Relaxed structures from a DFT study of a free-standing 2.85 nm thick (001) film of TaP (I41md); 20 atomic layers, unlike faces with the top one Ta-terminated

They can include metastable forms, forms that only their symmetry keeps from distorting, and reference structures, such as a clean host or a free molecule. Many lattices were held, and may come from another functional.

A film (10 P and 10 Ta atoms), relaxed in PBEsol:
20
Lattice="3.3248 0 0 0 3.3248 0 0 0 41.6" pbc="T T F"
P 0 1.662 7.661
Ta 1.662 0 8.59
P 1.662 1.662 10.486
Ta 0 0 11.431
P 1.662 0 13.314
Ta 0 1.662 14.249
P 0 0 16.134
Ta 1.662 1.662 17.063
P 0 1.662 18.948
Ta 1.662 0 19.875
P 1.662 1.662 21.757
Ta 0 0 22.683
P 1.662 0 24.565
Ta 0 1.662 25.492
P 0 0 27.37
Ta 1.662 1.662 28.297
P 0 1.662 30.173
Ta 1.662 0 31.103
P 1.662 1.662 33.004
Ta 0 0 33.806

A film (10 P and 10 Ta atoms), relaxed in r2SCAN:
20
Lattice="3.3248 0 0 0 3.3248 0 0 0 41.6" pbc="T T F"
P 0 1.662 7.464
Ta 1.662 0 8.427
P 1.662 1.662 10.336
Ta 0 0 11.302
P 1.662 0 13.203
Ta 0 1.662 14.159
P 0 0 16.059
Ta 1.662 1.662 17.012
P 0 1.662 18.913
Ta 1.662 0 19.863
P 1.662 1.662 21.765
Ta 0 0 22.713
P 1.662 0 24.614
Ta 0 1.662 25.564
P 0 0 27.462
Ta 1.662 1.662 28.414
P 0 1.662 30.306
Ta 1.662 0 31.261
P 1.662 1.662 33.182
Ta 0 0 33.98

A film (10 P and 10 Ta atoms, net moment 1.2 μB), relaxed in r2SCAN:
20
Lattice="3.3248 0 0 0 3.3248 0 0 0 41.6" pbc="T T F"
P 0 1.662 7.464
Ta 1.662 0 8.426
P 1.662 1.662 10.336
Ta 0 0 11.303
P 1.662 0 13.202
Ta 0 1.662 14.159
P 0 0 16.06
Ta 1.662 1.662 17.012
P 0 1.662 18.913
Ta 1.662 0 19.864
P 1.662 1.662 21.764
Ta 0 0 22.714
P 1.662 0 24.614
Ta 0 1.662 25.563
P 0 0 27.462
Ta 1.662 1.662 28.412
P 0 1.662 30.308
Ta 1.662 0 31.264
P 1.662 1.662 33.198
Ta 0 0 33.964
